DFT results

hydroxylated (0001) surface of α-Al2O3 with a bridging OH density of 15.3 nm⁻², C atom (in a molecule with no bond to the surface; bonded to 2 H and 2 C; one of 2 alike) of intact adsorbed butanal, θ = 0.73 nm⁻²
functional: r²SCAN on r²SCAN+rVV10 geometries
net Bader charge of the carbon atom in the ground state: 0.05 e
Bader charge of C with the core hole (hole charge included): -1.08 e
change in adsorbate Bader electron population from the ground state to the core-hole state (overestimates electron transfer): 0.08
peak-to-peak variation of the initial-state carbon 1s shift among like atoms: 0.14 eV

reaction NiCp2* → Ni(Cp)* + (Cp)* on Ni/Si-terminated NiSi(111) precovered with 2.6 H per nm², surface cell area 1.54 nm²
functional: optB88-vdW//rev-vdW-DF2
remark: the same calculation in rev-vdW-DF2 missed its lab check on clean surfaces' barriers; DFT didn't follow the whole path
barrier height from the adsorbed reactant to the transition state: 1.48 eV

a single Cu adatom on monolayer 1T-PtS2
functional: transition-state theory on PBEsol with r²SCAN+rVV10's prefactor
remark: the same calculation in r2SCAN+rVV10 missed its lab check on barriers
rate constant k_hop(25 °C) per path, easiest direction: 2.9e+08 s⁻¹
rate constant k_hop(100 °C) per path, easiest direction: 1.7e+09 s⁻¹
rate constant k_hop(250 °C) per path, easiest direction: 1.3e+10 s⁻¹
rate constant k_hop(400 °C) per path, easiest direction: 4.1e+10 s⁻¹

yttrium-doped AlN, hexagonal BN-like polymorph with planarity enforced, 33.3% cation-site doping, 0% biaxial strain relative to the wurtzite phase's (0001) plane, one Al32Y16N48 SQS cell
functional: DFT-PBEsol
remark: not checked against measurements
unit-cell edge length a: 3.350 Å
unit-cell dimension along the c axis: 4.832 Å

clean m-HfO2(-111), C atom (bonded to 3 H and Al) of intact adsorbed AlMe2(OiPr), θ = 0.76 nm⁻²
functional: HSE06 ΔSCF on r²SCAN+rVV10 geometries
remark: its lab check passed, but had no case like this
C 1s core-level binding energy (CLBE, from the surface's pre-adsorption vacuum level, aligned to one measured peak): 288.54 eV

substitutional F on the O site in amorphous In-Zn-O (In:Zn = 5:1), O site, d(Zn–O) = 1.87, 1.91 Å and d(In–O) = 2.03 Å in the defect-free cell
functional: DFT-r2SCAN
remark: a learned potential made the glass; not checked against measurements; one site in one model
Fermi level, counted upwards from the conduction band minimum, at which the ion takes two electrons and parts into a neutral O vacancy and a distant ion (charge +1): 1.04 eV

(2×2)-O/Ru(0001), 0.25 ML in hcp hollow sites, band of the symmetric Si-C stretch of CH3 bonded to Si (one mode per cell) at the reacting site after the step SiMe3(NMe2) → SiMe3* + NMe2*, cell area 1.0 nm²
functional: rev-vdW-DF2
remark: not checked against measurements; the product may have lower forms
integrated IR absorption intensity per cell, polarised along the surface normal: 0.2 km/mol

amorphous ternary oxide containing indium and gallium in a mole ratio of 1 to 2, O atom (bonded to 3 Ga; 3.08 Å from the defect) at an O vacancy holding one H (charge -1; as H on metal; the missing O was bonded to 3 Ga; nearest metals Ga at 1.9 Å, Ga at 2.1 Å, Ga at 2.4 Å, Ga at 2.7 Å and Ga at 3.4 Å)
functional: DFT-r2SCAN
remark: not checked against measurements; a learned potential made the glass; it may ionize in a larger cell; metals trap two of the electrons, and in HSE06 such forms are almost never as stable as charge +1; without the cell's charged background, about 0.2 eV higher per unit of positive charge; with the core hole its sign may differ
O 1s BE shift (initial state only) vs. mean O BE of the defect-free film: 0.79 eV
O 1s binding energy shift in the initial-state approximation, relative to the same atom without the defect: 0.58 eV

4H-SiC (space group P63mc), As on Si's site next to interstitial H, on the quasi-cubic site of Si, net spin 0 μB at charge +2 and 1 μB at charge +1, in a metastable form at charge +2
functional: DD-r²SCAN
remark: one charge is never the lowest (negative U); the pair isn't bound at some charges; such values missed their lab check
relaxation energy in charge state +2, from the equilibrium geometry of charge state +1: 1.40 eV

reaction of H3PO4 with Ge(OH)–OGeOH (model compound for GeO) that cleaves the Ge–O linkage in aqueous solution, associative pathway, 3 additional explicit waters, etchant concentration 1 mol/L
functional: LC-ωPBE-D3(BJ)/SMD//B3LYP-D4
remark: this method missed its lab check; the change with temperature is unreliable; counts from a minimum that may not be reached; rough, as its top isn't a saddle
lg(k/s⁻¹) per bond from Eyring theory at 80 °C and c(etchant) = 1 mol/L: 8.3
lg(k/s⁻¹) per bond from Eyring theory at 160 °C and c(etchant) = 1 mol/L: 7.8

amorphous In-Ga-Zn-O (In:Ga:Zn = 1:4:1), O atom (bonded to 1 In and 2 Ga; 3.68 Å from the defect) at interstitial H (charge -1; as a hydroxyl; nearest metals Ga at 2.2 Å, Ga at 2.7 Å, Ga at 2.7 Å, Ga at 2.8 Å and In at 3.0 Å)
functional: DFT-r2SCAN
remark: not checked against measurements; a learned potential made the glass; metals trap two of the electrons, and in HSE06 such forms are almost never as stable as charge +1; includes a lasting rearrangement of the glass; without the cell's charged background, about 0.2 eV higher per unit of positive charge; with the core hole its sign may differ
O 1s BE shift (initial state only) vs. mean O BE of the defect-free film: -0.16 eV
O 1s binding energy shift in the initial-state approximation, relative to the same atom without the defect: 0.05 eV

MgZnO2 in space group Pmc2₁ doped to 1.3×10²¹ cm⁻³ with Ta on the Zn sublattice (6.25% of sites), ordered (non-random) alloy, ordered array of neutral dopants, undoped-host r2SCAN cell, site point group Cs, SOC off
functional: HSE06 on r²SCAN geometries
remark: not checked against measurements; another form is close in energy, and other methods may prefer it; its carriers are neither clearly free nor bound
doped-to-undoped conduction band velocity ratio at the filling level for one electron per dopant, corrected for supercell band folding: 0.84
retained spectral weight (unfolded conduction band, at the level for 1 electron/dopant): 67 %
Ta-projected weight of the conduction band at the EF expected for one electron per dopant: 13 %
projection of the pristine host conduction band onto the atom the dopant replaces, at the Fermi energy assuming one electron per dopant: 1.9 %

gaseous RhH(CH3O)(hfac)(CO)2, hfac: hexafluoroacetylacetonate
functional: ωB97X-D3(BJ)
remark: a species has a lower, rearranged form
molecular dipole moment: 3.84 D

m-HfO2(010) sandwiched by Mo(110) electrodes, O atom (bonded to 2 Hf at 2.08 to 2.10 Å and 2 Mo at 2.15 to 2.23 Å; 2.9 Å from the defect's centre; 1.8 Å into the monoclinic HfO2(010) from the electrode's outer plane) at N on O's site (1.4 Å outside the electrode's outer plane) in a stack
functional: r²SCAN ΔSCF
remark: atoms' shifts narrowly missed their lab check; one small model of the interface; the shift's zero is unsure by a few tenths of an eV
O 1s XPS chemical shift relative to the average binding energy 3–5.5 Å from the metal electrode in defect-free monoclinic HfO2(010): -0.26 eV

adsorbate-free Cu (111) facet, Al atom (in C2H6Al; bonded to 2 C, and to 3 Cu of the surface) of the adsorbed product of the step AlMe3 → AlMe2* + Me*, θ = 1.14 nm⁻²
functional: r²SCAN ΔSCF on r²SCAN+rVV10 geometries
remark: its lab check passed, but had no case like this; its calibration, in a metal, may not carry over; the product may have lower forms
binding energy of the Al 2p3/2 photoemission line (zero at the Fermi level, calibrated using one measured line): 72.34 eV

bilayer of SnSSe (S-Sn-Se from the bottom) on GaSe sliding from AbbA BaC to AbbA CbA stacking, stacking sequence read from the bottom up, capital letters denote anions, lattice-matched by strain
functional: DFT (LDA)
remark: not checked against measurements
unit-cell parameter: 3.702 Å
change in electrostatic potential difference across the slab (vacuum above minus vacuum below): -25.9 mV
switchable vertical polarization in 2D (half the absolute difference in areal dipole density between the two states): 0.115 pC/m
sliding energy barrier out of the AbbA CbA stacking: 25.35 meV per unit cell
sliding barrier per area (out of AbbA CbA stacking): 2.137 meV/Å²
energy barrier for sliding out of AbbA BaC stacking: 15.19 meV per unit cell

Mg at the Σ5 (001) twist grain boundary in fcc Ir, one impurity atom per 0.74 nm²
functional: DFT-r2SCAN
remark: not checked against measurements
surface segregation energy from a substitutional site in bulk Ir, solute left at its as-cleaved site (negative if bound): -0.91 eV

gas-phase ligand-exchange intermediate (reactants MoHCl3 + AlH3, products MoH2Cl2 + AlH2Cl), multiplicity = 3, bonds present: both old and new
functional: r²SCAN-D4//ωB97X-D3(BJ)
remark: not checked against measurements
enthalpy relative to the separated reactants at 298 K: -118.6 kJ/mol

β-Si3N4(0001) with 6.0 NH2 and 6.0 NH per nm², Hf atom (in a molecule with no bond to the surface; bonded to 4 N) of intact adsorbed Hf(NEt2)4, coverage 0.67 per nm²
functional: r²SCAN on r²SCAN+rVV10 geometries
net Bader charge of the hafnium atom in the ground state: 2.31 e
Bader charge of Hf with the core hole (hole charge included): 2.29 e
change in adsorbate Bader electron population from the ground state to the core-hole state (overestimates electron transfer): 0.06

(100) surface of TiN, initially bare, where 8.4 N per nm² are each replaced by 2 O, recoil ejection of TiO from the surface, E_kick = 12.57 eV away from the surface along its normal, on TiO as a whole incl. bridging ligands, single run, 1 Ti-N, 3 Ti-O and 2 O-Ti anchoring bonds, Ti 2.55 Å below the topmost atom, 0.71 nm² cell, 0 K
functional: r²SCAN molecular dynamics
local moment μ(TiO) (within atomic spheres, t = 8.77 fs): 0.58 Bohr magnetons
local moment μ(TiO) (within atomic spheres, t = 18.26 fs): 0.79 Bohr magnetons
local moment μ(TiO) (within atomic spheres, t = 28.79 fs): 0.86 Bohr magnetons
local moment μ(TiO) (within atomic spheres, t = 41.56 fs): 0.97 Bohr magnetons
local moment μ(TiO) (within atomic spheres, t = 54.63 fs): 1.20 Bohr magnetons
local moment μ(TiO) (within atomic spheres, t = 74.28 fs): 1.16 Bohr magnetons

hexagonal La2O3 (space group P-3m1), Hf on La's site next to interstitial O, in its lowest form at each charge
functional: DFT-r2SCAN
remark: the supercell may bias an open shell's anisotropy; not checked against measurements
dΔE_f/dε for (001) in-plane biaxial strain (positive in tension), q = +2, εF = 0 at the VBM: 81 meV/%
minimum ∂E_form/∂ε over orientations, uniaxial tension along [100] with lateral relaxation, charge state +2, Fermi level at Ev: -14 meV/%
maximum strain derivative of the defect formation energy over orientations, uniaxial tension along [100], charge state +2, Fermi level at the VBM: 68 meV/%

single Mg adatom at a close-packed step of Rh(100)
functional: RPBE
remark: the same calculation in r2SCAN+rVV10 missed its lab check on barriers
Ea for hopping on the upper terrace: 0.497 eV
hopping activation energy along the base of the step: 0.331 eV
interlayer hopping barrier Ea, upper step edge → lower terrace: 0.830 eV
Ehrlich-Schwoebel (ES) barrier, hopping mechanism, as descent saddle minus terrace saddle: 0.407 eV

orthorhombic (Pca2_1) Hf0.5Zr0.5O2(111) ferroelectric capacitor with Ru(0001) electrodes at zero bias, 6 cation planes thick, ordered alloy, hcp Ru strained to fit the film, abrupt single-domain model, polarization counted from cubic fluorite, with Zr in place of all the outermost cations at its top interface, polarized away from the top interface
functional: TASK on r²SCAN+rVV10 geometries
remark: the same calculation in HSE06 missed its lab check
Schottky barrier for electrons ΦBn (P away from the contact): 2.18 eV
n-type Schottky barrier with polarisation pointing towards the interface: 2.40 eV
φBp at the interface where P points from the electrode into the film: 3.14 eV
φBp at the interface where P points from the film into the electrode: 2.92 eV

a Si dangling bond (backed by two Si and one O) near the interface of SiO2 on Si(001), 1.2 Å into the Si from interface 1, total charge 0, reaction: Si-H → bare Si + H on a nearby anion
functional: DFT-r2SCAN
remark: one path at one site in one model; the products have a lower arrangement; only H's modes are counted; the same calculation in HSE06 missed its lab check
vibrational zero-point term in the forward activation barrier for ¹H: -0.092 eV
change in forward barrier height due to zero-point energy, deuterated: -0.065 eV
zero-point correction to the reverse barrier with hydrogen: -0.170 eV
zero-point vibrational energy correction to the reverse activation barrier, deuterium isotope: -0.120 eV
ZPE correction to ΔE_rxn with ordinary hydrogen (protium): 0.078 eV
zero-point energy correction to the reaction energy, with deuterium: 0.055 eV